cubic BaSnO3, at 2 GPa / DFT (PBEsol) / G_H: 100.5 GPa / Young's modulus (Voigt–Reuss–Hill average): 249.2 GPa / elastic tensor component C11: 301.7 GPa / elastic tensor component C12: 88.98 GPa / elastic tensor component C44: 96.71 GPa / ν_VRH: 0.240; vs measured: BaSnO3 (Pm-3m) at ambient pressure: shear modulus = 99.9 GPa (ceramic, 298 K, 95% dense), Poisson's ratio = 0.22 (ceramic, 298 K, 95% dense, derived from measured E and G); BaSnO3 (cubic, Pm-3m) at ambient pressure: Young's modulus = 244 GPa (ceramic, 298 K, about 95% dense)
Zn4MnSe4Te in I-4, #82, on the lattice of Cd4MnSe4Te / PET-OMat-S (machine-learned potential) / bulk modulus K: 21 GPa